Simulation summary

r2SCAN meta-GGA gives ZnPb2SnS4 (space group C2/m) (remark: doubtful: it relaxed to a cell whose proportions differ from the given one's by over 8%) an electron effective mass m* of 0.26 m0.

DFT (PBEsol) gives Cu2AlGaSe4 (space group I-4, tetragonal) an electron effective mass m* of 0.07 m0.

rVV10 gives CHI3 (space group P63, hexagonal) (at 3 GPa) an electron effective mass m* of 0.56 m0.

HSE06 hybrid DFT predicts that InGaAl5P7 (space group R3m, rhombohedral) (-1% biaxial strain in the (0001) plane) has an electron effective mass m* of 0.32 m0.

rev-vdW-DF2 gives Cl (space group Cmce) (+1.5% uniaxial strain along [100]) an electron effective mass m* of 3.90 m0.

Measurements on ZnS (phase not stated) find an electron mass of 0.28 m_e (at Γ). vdW-DF-C09 predicts that 15R-ZnS (space group R3m) has an electron effective mass m* of 0.16 m0.

r2SCAN meta-GGA gives Be2Si2P3As (space group C2, monoclinic) an electron effective mass m* of 0.34 m0.

DFT (PBEsol) predicts that Zr4Rh4SbAs3 (space group P-43m, cubic) (-2.25% uniaxial strain along [001], other dimensions held) (remark: doubtful) has an electron effective mass m* of 0.32 m0.

r2SCAN meta-GGA gives CsAlSe2 (space group C2/c) an electron effective mass m* of 0.29 m0.

r2SCAN meta-GGA predicts that Rb2TaNbO6 (space group Imm2, orthorhombic) (+3.38% shear strain between [010] and [100]) has an electron effective mass m* of 0.57 m0.

DFT (PBEsol) gives Ga2AlB2N5 (space group Imm2, orthorhombic) (remark: doubtful) an electron effective mass m* of 0.46 m0.

rVV10 gives C3H3BrO2 (space group Cmc21, orthorhombic) an electron effective mass m* of 3.25 m0.

DFT (PBEsol) predicts that Au2HgSiSeTe3 (space group P1, triclinic) (remark: doubtful: the gap is so narrow that the bands may be inverted) has an electron effective mass m* of 0.30 m0.

BLYP predicts that YNbIr2Sb2 (space group Pmn21) has an electron effective mass m* of 0.68 m0.

vdW-DF gives AsGaO3 (space group P4mm, tetragonal) an electron effective mass m* of 0.31 m0.

r2SCAN meta-GGA gives Pb6CdSnSe8 (space group P2/m) (remark: doubtful) an electron effective mass m* of 0.15 m0.